Calculated properties

Compound & Space group & System & Method & Remark & Result \\
\hline
HfMo2N3 & P6322 & (10-10) surface, 8.7 Å film & DFT (r2SCAN) & - & density of states within about 0.2 eV of the Fermi energy 0.460 states/eV per atom \\
orthorhombic Mn2PtNi9 & Cmmm, orthorhombic & neutral C interstitial (C_i), 24-site supercell & HSE12 & - & density of states within about 0.4 eV of the Fermi energy 0.188 states/eV per atom; spin polarization near the Fermi level -11.23 %; net spin magnetisation per cell 31.05 Bohr magnetons; largest atomic spin magnetic moment 4.033 Bohr magnetons \\
tetragonal TiVZn4 & P4/mmm, tetragonal & - & DFT-PBEsol & without LO-TO splitting & highest optical phonon frequency at Γ 270 1/cm \\
hexagonal CdZn2S2Se & P63mc, hexagonal & neutral vacancy on the S sublattice (V_S) (next to 4 Zn), 48-site supercell & hybrid DFT (HSE06) & - & calculated largest Eg near the Fermi energy 1.974 eV; calculated ε(lowest unoccupied) − ε(highest occupied) 1.974 eV \\
tetragonal TiSiSb & P4/nmm, tetragonal & - & DFT (r2SCAN) & - & heat of formation -0.5 eV per atom \\
orthorhombic Sr4TiCoO8 & Cmmm, orthorhombic & neutral vacancy on the O sublattice (V_O) (next to 1 Co), 28-atom host supercell, chemical potentials taken from the elemental phases & hybrid DFT (HSE06) & doubtful: the run may have ended in a false, metastable or unconverged electronic or spin state & defect formation enthalpy ΔHf 1.0 eV \\
Ba3SrNb2O9 & P-3m1 & - & r²SCAN+rVV10 & - & calculated largest Eg near the Fermi energy 3.444 eV; calculated ε(lowest unoccupied) − ε(highest occupied) 3.444 eV \\
monoclinic Ge7S3Se2Te2 & Cm, monoclinic & - & TASK & - & calculated largest Eg near the Fermi energy 0.545 eV; calculated ε(lowest unoccupied) − ε(highest occupied) 0.545 eV \\
tetragonal Cd4SnSe5 (100) & I4/mmm, tetragonal & 4.0-Å-thick slab & DFT (r2SCAN) & - & IP 5.5 eV \\
stannite Cu2CdGeSe4 & I-42m, tetragonal & Ru on the Cd site (Ru_Cd), 1 in every 4 substituted & hybrid DFT (HSE06) & doubtful: a missing or small moment may come from starting with too little spin, or none & calculated ε(lowest unoccupied) − ε(highest occupied) 0.000 eV \\
hexagonal Hf3RhCoCuAl3 & P-6, hexagonal & - & DFT-PBEsol & - & average volume per atom 16 Å3/atom \\
orthorhombic KNa2P (010) & Pmmn, orthorhombic & 9.6-Å-thick slab & vdW-DF3-opt2 & - & IP 2.9 eV \\